DFT results

DFT (LDA) gives wurtzite-type ZnO with beryllium substituted on 25% of the cation sites ((0001) film at +3% biaxial strain, one quasi-random Zn36Be12O48 cell, uniform polarization reversal through the layered hexagonal structure) (remark: the same calculation in r2SCAN+rVV10 missed its lab check; real films switch at far lower fields) an intrinsic coercive field from the path's steepest slope (forward) of 24.7 MV/cm and an intrinsic coercive field from the path's steepest slope (backward) of 26.1 MV/cm. PBE0-D3(BJ)/SMD//B3LYP-D4 predicts that the aqueous cleavage of the B-O bond of [B(OH)F2-OSiH3]⁻ (a cluster model of borosilicate glass) by HF with H3O⁺ (3 further explicit waters, etchant at 1 mol/L, its parts already together, dissociative path) (remark: this method missed its lab check) has a Gibbs energy of the reactant complex relative to the separated reactants (25 °C) of -14.2 kJ/mol and a Gibbs energy of the product complex relative to the separated reactants (25 °C) of -28.0 kJ/mol. RPBE ΔSCF on r2SCAN+rVV10 geometries predicts that a surface Mo atom (bonded to 10 Mo, and to Mo of the adsorbate; level with the adsorbate-free surface's top heavy atom) beside intact adsorbed Mo(NMe2)4 on clean Mo(110) (coverage 0.89 per nm²) (remark: its lab check passed, but had no case like this; partly dissociated, with a bond stretched by over 18%) has a core-level Mo 3d5/2 binding energy (from the Fermi level, calibrated to one measured line) of 227.73 eV and a core-level Mo 3d5/2 binding-energy shift (relative to the substrate's own line) of -0.17 eV. r2SCAN+rVV10 gives initially bare GaN(10-10), after adsorbing 6.1 H per nm² (0.99 nm² cell) a highest occupied level of the slab's upper half (relative to vacuum) of -5.89 eV and a lowest unoccupied level of the slab's upper half (relative to vacuum) of -2.86 eV. r2SCAN+rVV10 gives a bilayer of BiTeBr (Te-Bi-Br from the bottom) with its upper layer shifted 7/12 of the cell's long diagonal from AbC CaB stacking (sites lettered from the bottom, anions in capitals, AbC AbC is at 1/3) (remark: not checked against measurements) an energy relative to AbC AbC stacking of 14.64 meV per unit cell, an interlayer spacing between the facing atomic planes of 3.276 Å and an electrostatic potential step (vacuum above minus below) of -1577.0 mV. r2SCAN+rVV10 predicts that the reaction Ga(C2H5)3(g) → Ga(C2H5)2* + C2H5* (dissociative adsorption; Ga(C2H5)2 goes to the Sb atom and C2H5 to the Al atom) at two bonded surface atoms (bare Al and bare Sb) on clean AlSb(110) (1.61 nm² cell) (remark: not checked against measurements) has an adsorption energy before reaction (negative if bound) of -1.27 eV and a reaction energy (from the separated reactants to the product) of -1.68 eV. r2SCAN+rVV10 gives a gain peak (mostly the antisymmetric deformation of CH3 bonded to C) in the infrared difference spectrum (after less before, reacting groups only, field normal to the surface, 20 cm-1 line width) of the step O-H* + O-Si(nPr)Cl2* → (O)2Si(nPr)Cl* + HCl (earlier: Si(nPr)Cl3 binds at O-H and loses Cl as HCl) on amorphous SiO2 with 4.1 OH per nm² (1.5 nm² cell) (remark: not checked against measurements; one small patch, and a learned potential made the glass; the product may have lower forms) an infrared intensity gained (per cell, as that of one line of the same height) of 2.3 km/mol. RPBE on rescaled r2SCAN geometries gives a freestanding nanowire (growth direction [110], diameter 1.67 nm) of Rh (space group Fm3̄m, cubic) (43 atoms per repeat, 300 K, current along the wire) (remark: not checked against measurements; functionals differ widely on its moments) a ballistic conductance of 44.7 G₀, a ballistic conductance per cross-sectional area of 1.54 ×10¹⁵ S/m², a ratio to the bulk's ballistic conductance per area of 0.679 and a ratio to the bulk's conductivity (at the same constant relaxation time) of 0.397. r2SCAN-D4//ωB97X-D3(BJ) predicts that the reactant complex of the gas-phase protolysis WBr5 + HCOOH → W(HCOO)Br4 + HBr (doublet) (remark: not checked against measurements; strong spin-orbit coupling is left out) has an enthalpy at 298 K relative to the separated reactants of -75.5 kJ/mol. LAK ΔSCF on r2SCAN geometries gives an In atom (with a share of the trapped electrons; neighbours O at 2.15, 2.25, 2.31 and 2.31 Å; nearest metal In at 2.77 Å; 2.65 Å from the defect) at interstitial H (charge -1; as a hydroxyl; nearest metals In at 2.5 Å, Zn at 2.5 Å, In at 2.6 Å, In at 2.7 Å and In at 3.0 Å) in amorphous InZnO_x (In/Zn = 2/1) (remark: not checked against measurements; a learned potential made the glass; it may ionize in a larger cell; metals trap two of the electrons, and in HSE06 such forms are almost never as stable as charge +1; without the cell's charged background, about 0.2 eV higher per unit of positive charge) a core-level In 3d binding-energy shift (relative to its element's mean in the defect-free film) of -0.11 eV. HSE06 on r2SCAN geometries predicts that InSb (F-43m) at a substitutional S doping level of 4.5×10²⁰ cm⁻³ (Sb-site dopant fraction x = 3.12%) (periodic array of neutral dopants, at the undoped r2SCAN+rVV10 lattice, no spin-orbit coupling) (remark: this method missed its lab check; the sampled k-points may miss some valleys) has a rise of the absorption edge (undoped host with as many electrons in jellium) of 1.028 eV, an optical effective mass (undoped host with as many electrons in jellium) of 0.176 m_e and a unscreened plasma energy (undoped host with as many electrons in jellium) of 1.88 eV. ωB97M-V/C-PCM//B3LYP-D4 gives aqueous Ge-O scission with F⁻ as the etching species (Ge(OH)-OGeOH cluster for GeO) (3 further explicit waters, etchant at 1 mol/L, associative path) (remark: this method missed its lab check; the change with temperature is unreliable; counts from a minimum that may not be reached) a log10 of the Eyring rate per bond in s⁻¹ (80 °C, 1 mol/L of etchant) of 2.6. ωB97X-D3(BJ) predicts that the gas-phase silylation reaction BBr₃ + SiH₂Cl₂ → BBr₂SiHCl₂ + HBr has a B-Br distance (reacting bond in the first reactant) of 1.89 Å, a B-Br Mayer bond order (reacting bond in the first reactant) of 1.38, a Hirshfeld charge on the B in the first reactant of 0.09 e, a H-Si distance (reacting bond in the second reactant) of 1.47 Å and a H-Si Mayer bond order (reacting bond in the second reactant) of 0.94. r2SCAN+rVV10 gives the reaction N-H* + TiF4 → N-TiF3* + HF (first ligand exchange) on TiN(111), with a full layer of NH in the places of the next N (0.93 nm² cell) (remark: this method missed its lab check on barriers; a higher saddle may lie on the way; the saddle covers only a later part of the step; the saddle covers only part of the step) a reverse barrier (from the adsorbed products) of 0.06 eV. PBEsol ΔSCF on r2SCAN geometries predicts that a Sr–Ta defect pair (Sr_Hf–Ta_Hf) in ordered Hf₀.₅Zr₀.₅O₂ (space group Pc, monoclinic) (polar orthorhombic phase, Hf and Zr in alternate (001) planes, charge -1, atom: O with 1 Ta at 1.86 Å, 1 Zr at 2.19 Å and 1 Sr at 2.44 Å, 1.9 Å from the defect) (remark: such values missed their lab check) has a core-level O 1s binding-energy shift (relative to the same site in the perfect crystal) of 0.10 eV and a core-level O 1s binding-energy shift (relative to the mean over O's sites in the perfect crystal) of -0.13 eV. r2SCAN+rVV10//rev-vdW-DF2 gives the reaction Al(CH3CH(CH2)CH3)2Cl* → Al(CH3CH(CH2)CH3)2* + Cl* on Al/Cu-terminated θ-CuAl2(101) (remark: this method puts whole depositions too far uphill) a reaction energy (each species adsorbed separately) of -0.02 eV. rev-vdW-DF2 gives an ordered monolayer of the amine C4H11N (R-NH2 → RNH2*, R = butyl) on adsorbate-free NiAl(110) (4.33 molecules per nm², 1 per cell) (remark: this kind of calculation missed its lab check; such tilts were far too large) a tilt of the tails from the surface normal of 46 degrees. r2SCAN ΔSCF predicts that a Ga atom (with a share of the trapped electrons; neighbours O at 1.87, 1.89 and 1.91 Å; nearest metal Ga at 2.42 Å; 1.74 Å from the defect) at an O vacancy holding one H (charge -1; as H on metal; the missing O was bonded to 3 Ga; nearest metals Ga at 1.5 Å, Ga at 1.7 Å, Ga at 2.1 Å, Zn at 3.6 Å and Ga at 3.6 Å) in amorphous GaZnO_x (Ga/Zn = 2/1) (remark: not checked against measurements; a learned potential made the glass; metals trap two of the electrons; without the cell's charged background, about 0.2 eV higher per unit of positive charge) has a core-level Ga 2p binding-energy shift (relative to its element's mean in the defect-free film) of -0.77 eV. rev-vdW-DF2 gives Al(dmap)(CH3)2 adsorbed on Al/Cu-terminated η2-CuAl(001) (axes b < c < a) (dmap: 1-dimethylamino-2-propoxide) a shortest bond from adsorbate Al to surface Cu of 2.52 Å, a shortest bond from adsorbate Al to surface Al of 2.67 Å, a shortest bond from adsorbate C to surface Al of 2.26 Å, a shortest bond from adsorbate O to surface Al of 1.91 Å, a shortest bond from adsorbate N to surface Al of 2.18 Å and a longest Al-C bond length within the adsorbate of 2.12 Å. LAK with a full core hole on r2SCAN geometries gives an O atom (neighbours Ga at 1.94 Å (which has 5 O), Zn at 2.09 Å (4 O), In at 2.23 Å (6 O), In at 2.38 Å (6 O)) in amorphous indium gallium zinc oxide with an atomic ratio of In:Ga:Zn = 1:2:1 (defect-free, quenched sample 7, 1 eV broadening, energy scale calibrated to ZnO's measured peak) (remark: not checked against measurements; a learned potential made the glass) a peak cross-section of the O K-edge absorption (1st of 3 peaks) of 1.07 Mb, a peak cross-section of the O K-edge absorption (2nd of 3 peaks) of 0.73 Mb and a peak cross-section of the O K-edge absorption (3rd of 3 peaks) of 0.80 Mb. PBEsol ΔSCF on r2SCAN+rVV10 geometries predicts that an N atom (bonded to 2 C) of intact adsorbed 1,2,4-triazole on hydroxylated monoclinic ZrO2(-111), with 4.5 bridging OH per nm² (coverage 0.75 per nm²) (remark: its lab check passed, but had no case like this) has a core-level N 1s binding energy (from the vacuum level of the adsorbate-free surface, calibrated to one measured line) of 404.20 eV. HSE06 (relaxed in HSE06) gives F on O's site in amorphous In-Zn oxide (In:Zn = 5:1) (at an O site originally bonded to Zn at 1.87 Å, Zn at 1.91 Å, In at 2.03 Å) (remark: a learned potential made the glass; not checked against measurements; one site in one model) a Fermi level, counted upwards from the conduction band minimum, at which the ion takes two electrons and parts into a neutral O vacancy and a distant ion (charge +1) of 0.92 eV. r2SCAN ΔSCF predicts that a Mo atom (bonded to 1 N at 1.90 Å and 10 Mo at 2.59 to 3.36 Å; bonded to the added N; in the electrode's outer plane) at N on O's site (1.7 Å into the monoclinic HfO2(010) from the electrode's outer plane) in a stack of Mo(110)–monoclinic HfO₂(010)–Mo(110) junction with O added at an areal density of 5.6 nm⁻² (remark: atoms' shifts narrowly missed their lab check; one small model of the interface) has a core-level Mo 3d5/2 binding energy (from the Fermi level, calibrated to one measured line) of 228.12 eV and a core-level Mo 3d binding-energy shift (relative to the mean line inside the electrode without the defect) of -0.01 eV. TASK on r2SCAN+rVV10 geometries gives a shorted capacitor of polar (Pca21) Hf0.5Zr0.5O2 (001) between Ir(001) electrodes (8 cation planes thick, ordered alloy, fcc Ir strained to fit the film, abrupt single-domain model, polarization counted from cubic fluorite) (remark: not checked against measurements; the electrode is strained by up to 7.4%; an electrode reconstructed) an out-of-plane electric field in the film (negative if it opposes the polarization) of 5.1 MV/cm. DD-PBE0 on HSE06 geometries predicts that Ru on Al's site in wurtzite AlN (space group P63mc) (charge -1, spin 1, about C3v symmetry, nucleus: N with 3 Al at 1.82 to 1.85 Å and 1 Ru at 2.12 Å, 2.12 Å from the atom with the most spin, mean of 3 alike) (remark: the ground state is unsure) has an isotropic ¹⁴N hyperfine coupling a of 3.51 MHz, an axial ¹⁴N hyperfine coupling b (A∥ = a + 2b) of -1.38 MHz, a quadrupole coupling eQVzz/h of ¹⁴N of 0.89 MHz and a net spin on the atom (in its Voronoi cell) of 0.103 electrons. r2SCAN+rVV10 predicts that the reaction Ge-O + CH3OH → Ge-OCH3 + H-O of one molecule with one Ge-O bond in amorphous GeO2 (at one 1.74 Å bond picked as typical, with the attacked Ge bonded to 4 O, and the leaving O to 2 Ge at an angle of 126° to the bond) (remark: this method missed its lab check on reaction energies; a learned potential made the glass) has a free energy of reaction (each gas at 1 bar, 25 °C) of 0.97 eV, a free energy of reaction (each gas at 1 bar, 400 °C) of 1.70 eV and a free energy of reaction (each gas at 1 bar, 900 °C) of 2.61 eV. DFT (r2SCAN) predicts that an O atom (bonded to 3 In and 1 Ga; 2.76 Å from the defect) at an O vacancy (charge 0; the missing O was bonded to 3 In; nearest metals In at 1.6 Å, In at 1.9 Å, In at 2.3 Å, In at 3.3 Å and In at 3.5 Å) in amorphous InGaO_x (In/Ga = 2/1) (remark: not checked against measurements; a learned potential made the glass; with the core hole its sign may differ) has an initial-state O 1s binding-energy shift (relative to its element's mean in the defect-free film) of 0.26 eV and an initial-state O 1s binding-energy shift (relative to the same atom without the defect) of 0.23 eV. DFT (r2SCAN) gives an O atom (bonded to 3 Ga; 2.62 Å from the defect) at interstitial H (charge +1; as a hydroxyl; nearest metals Ga at 2.4 Å, Ga at 2.4 Å, Ga at 2.6 Å, Zn at 2.7 Å and Zn at 3.1 Å) in amorphous GaZnO_x (Ga/Zn = 5/1) (remark: not checked against measurements; a learned potential made the glass; without the cell's charged background, about 0.2 eV higher per unit of positive charge; with the core hole its sign may differ) an initial-state O 1s binding-energy shift (relative to its element's mean in the defect-free film) of -0.18 eV and an initial-state O 1s binding-energy shift (relative to the same atom without the defect) of 0.12 eV. ωB97M-V/C-PCM//B3LYP-D4 gives Si–O bond cleavage in Si(OSiH₃)₂(OCH₃)-OSiH₃ (a cluster model of SiO₂) by H₃PO₄ in aqueous solution (3 further explicit waters, etchant at 1 mol/L, associative path) (remark: this method missed its lab check; a lower path may exist) a Gibbs energy barrier at 25 °C (largest rise from the reactants or any minimum reached first) of 76.2 kJ/mol and a log10 of the Eyring rate per bond in s⁻¹ (25 °C, 1 mol/L of etchant) of -0.6. ωB97M-V//r2SCAN+rVV10 predicts that the ligand transfer F* + SiHCl(CH3)2 → Cl* + SiHF(CH3)2, which hands Cl to a top Al atom (originally bonded to 2 O and 2 F) on a-Al₂O₃ with 7.2 F/nm² (1.11 nm² cell) (remark: not checked against measurements; one patch of a glass that a learned potential made; the surface is metastable, as it has a lower form) has an energy of the most strongly bound state found (relative to the separated reactants) of -1.30 eV and a reaction energy (from the most strongly bound state found to the separated products) of 1.13 eV. RPBE ΔSCF on r2SCAN+rVV10 geometries predicts that a C atom (bonded to 3 H and C; one of 6 alike) of intact adsorbed W(NtBu)2(NMe2)2 on clean Ir(111) (coverage 0.63 per nm²) (remark: its lab check passed, but had no case like this; a charge-transfer final state, so the main line may lie higher) has a core-level C 1s binding energy (from the Fermi level, calibrated to one measured line) of 284.92 eV. DFT-PBEsol gives Cu diffusion along the coincidence interface of Ru(0001) with O-terminated α-quartz SiO2(0001) (matched at 13:4 surface cells, rotated by 13.9°, SiO2 strained by -0.9% and -0.9%) (remark: the same calculation in r2SCAN missed its lab check; an idealized interface) a migration barrier of the pair of substitutional Cu and a vacancy on Ru sites (along [2-1-10]) of 2.62 eV, a migration barrier of the pair of substitutional Cu and a vacancy on Ru sites (along [01-10]) of 2.62 eV, a migration barrier of the Cu interstitial or interstitialcy (along [2-1-10]) of 0.75 eV and a migration barrier of the Cu interstitial or interstitialcy (along [01-10]) of 0.75 eV.